Computed values

At the DFT (r2SCAN) level, Sc2Pt2Bi (P4/mbm) shows a mean Bader basin volume V_Bader of Sc of 10.7 Å^3, a mean Bader basin volume V_Bader of Pt of 25.3 Å^3 and a mean Bader basin volume V_Bader of Bi of 27.3 Å^3.
According to DFT (r2SCAN), Sr2HgNpO6 (C2/m) has a mean Bader basin volume V_Bader of Sr of 17.5 Å^3, a mean Bader basin volume V_Bader of Hg of 18.4 Å^3, a mean Bader basin volume V_Bader of Np of 13.8 Å^3 and a mean Bader basin volume V_Bader of O of 14.6 Å^3.
According to DFT (r2SCAN), ZrPSe (Immm) has a mean Bader basin volume V_Bader of Zr of 13.0 Å^3, a mean Bader basin volume V_Bader of P of 21.4 Å^3 and a mean Bader basin volume V_Bader of Se of 23.7 Å^3.
According to DFT (r2SCAN), FeRh4Zn2Ge (P4/mmm) has a mean Bader basin volume V_Bader of Fe of 10.2 Å^3, a mean Bader basin volume V_Bader of Rh of 15.9 Å^3, a mean Bader basin volume V_Bader of Zn of 10.2 Å^3 and a mean Bader basin volume V_Bader of Ge of 12.1 Å^3.